Ca3N2 in R-3c was studied in r2SCAN, where its volume equals 18.1 Å³/atom.
Ti3Ir2NiGa3 in P-62m was studied in r2SCAN+rVV10, where its volume equals 14.4 Å³/atom.
Sc2LiGa2 in P4/mbm was studied in HSE12s, where its volume equals 19.5 Å³/atom.
Within PBEsol, Zn2Cd3SeTe4 in P1 is found to have a volume of 30.3 Å³/atom.
Within MACE-MPA-0 (machine-learned potential), CuAu3Li16 in I4/m is found to have a volume of 16.4 Å³/atom.
Within LDA, OsRuRh8 in P2/m is found to have a volume of 13.3 Å³/atom.
Ta2Pt3S2Se8 in C2/m was studied in rVV10, where its volume equals 22.1 Å³/atom.
Within r2SCAN, Sc6IrCo5 in Cmmm is found to have a volume of 15.7 Å³/atom.
Within PBEsol, PdAgF4 in C2/m is found to have a volume of 14.4 Å³/atom.
Within PBEsol, Ca4H7F in P-43m is found to have a volume of 13.0 Å³/atom.
YFeGe in I4/mmm was studied in PBEsol, where its volume equals 17.8 Å³/atom.
Within PBEsol, Li2RuSnO6 in Pnn2 is found to have a volume of 10.8 Å³/atom.
Within r2SCAN, AlP in P42/mnm is found to have a volume of 21.4 Å³/atom.
SrZrN2 in Imma was studied in HSE06, where its volume equals 14.4 Å³/atom.
RbHgBr3 in C2/m was studied in SevenNet-0 (machine-learned potential), where its volume equals 41.1 Å³/atom.
CoNiV4Se8 in P-1 was studied in PBEsol, where its volume equals 16.2 Å³/atom.
CuAg5Sn2Sb2 in Pm was studied in PBEsol, where its volume equals 20.1 Å³/atom.
RuZn2Si in P63/mmc was studied in PBEsol, where its volume equals 14.4 Å³/atom.
Within MACE-MPA-0 (machine-learned potential), Cu6InSn in P-6m2 is found to have a volume of 14.4 Å³/atom.
Au2MgGeS3Se in Cm was studied in SG4, where its volume equals 21.8 Å³/atom.
Ba6ScPbO2 in Fm-3m was studied in PBEsol, where its volume equals 32.2 Å³/atom.
Cs2RbTcO4 in I-42m was studied in r2SCAN, where its volume equals 23.7 Å³/atom.
Al2NAs in Pmn21 was studied in SevenNet-l3i5 (machine-learned potential), where its volume equals 15.6 Å³/atom.
Within PET-OMAD-S (machine-learned potential), NbMo3As6 in Cm is found to have a volume of 17.3 Å³/atom.